Calculated properties

According to DFT (PBEsol), hexagonal InS2Ta (P-6m2, No. 187) (+2.4% axial strain along [0001] at fixed cross-section) (remark: doubtful) has an E(ε) − E(0) of 5.032 meV per atom.

At the r2SCAN meta-GGA level, rhombohedral ordered TiPtGe0.5Si0.5 (R3m, No. 160) (biaxially strained by -2% in the (0001) plane) shows an E(ε) − E(0) of 14.46 meV per atom and an average in-plane stress (σxx + σyy)/2 (tensile > 0) of -6.872 GPa.

According to DFT-LDA, rhombohedral Al4C3 (R-3m, No. 166) (sheared by +2.25% between the [1-100] and [0001] axes) has an E(ε) − E(0) of 1.951 meV per atom and a τ of 2.478 GPa.

According to PET-MAD-S 1.6 (machine-learned potential), trigonal Bi2O6Sr (P-31m, No. 162) (biaxially strained by +1.5% in the (10-10) plane) has an E(ε) − E(0) of 3.085 meV per atom and an average in-plane stress (σxx + σyy)/2 (tensile > 0) of 2.002 GPa.

According to GAM, tetragonal BaO2 ([100] axis strained uniaxially by -3%) has an E(ε) − E(0) of 5.336 meV per atom and a stress along the uniaxial loading direction (positive for tension) of -3.093 GPa.

According to SevenNet-l3i5 (machine-learned potential), V4GaGe (P4/mmm) (-2% biaxial strain in the (001) plane) has an E(ε) − E(0) of 8.372 meV per atom and an average in-plane stress (σxx + σyy)/2 (tensile > 0) of -4.852 GPa.

According to MACE-MPA-0 (machine-learned potential), Ba2AuP (Fm-3m) (-1.5% biaxial strain in the (111) plane) has an E(ε) − E(0) of 2.290 meV per atom and an average in-plane stress (σxx + σyy)/2 (tensile > 0) of -0.792 GPa.

According to DFT (PBEsol), monoclinic Ag2Br6PbSn (Cm, No. 8) ((001) biaxial strain, ε∥ = +2%, ε⊥ = 0) has an E(ε) − E(0) of 2.826 meV per atom and an average in-plane stress (σxx + σyy)/2 (tensile > 0) of 0.589 GPa.

According to DFT-LDA, beta-O5V2 (+2.4% axial strain along [100] at fixed cross-section) has an E(ε) − E(0) of 3.606 meV per atom and a stress along the uniaxial loading direction (positive for tension) of 4.874 GPa.

At the DFT (PBEsol) level, cubic Cs3FO4Te (P-43m, No. 215) (biaxially strained by +3% in the (111) plane) shows an E(ε) − E(0) of 5.275 meV per atom and an average in-plane stress (σxx + σyy)/2 (tensile > 0) of 1.022 GPa.

According to DFT (PBEsol), Li3TaO4 (C2/m) (-2% biaxial strain in the (001) plane) has an E(ε) − E(0) of 5.467 meV per atom and an average in-plane stress (σxx + σyy)/2 (tensile > 0) of -4.928 GPa.

According to r2SCAN meta-GGA, thortveitite (O7Sc2Si2) (biaxially strained by -2.4% in the (001) plane) has an E(ε) − E(0) of 10.77 meV per atom and an average in-plane stress (σxx + σyy)/2 (tensile > 0) of -6.362 GPa.

According to WC, wurtzite CdSe (P63mc) (-0.75% uniaxial strain along [11-20]) has an E(ε) − E(0) of 0.198 meV per atom and a stress along the uniaxial loading direction (positive for tension) of -0.300 GPa.

At the r2SCAN meta-GGA level, α-O7V2Zn2 (sheared by +2.25% between the [010] and [100] axes) shows an E(ε) − E(0) of 0.523 meV per atom and a τ of 0.566 GPa.

At the optPBE-vdW level, tetragonal perovskite BaO3Pb (biaxially strained by -2% in the (100) plane) shows an E(ε) − E(0) of 8.106 meV per atom and an average in-plane stress (σxx + σyy)/2 (tensile > 0) of -3.898 GPa.

According to rVV10, trigonal As2Sn2Te5 (P-3m1, No. 164) (biaxially strained by +1% in the (0001) plane) has an E(ε) − E(0) of 1.327 meV per atom and an average in-plane stress (σxx + σyy)/2 (tensile > 0) of 0.674 GPa.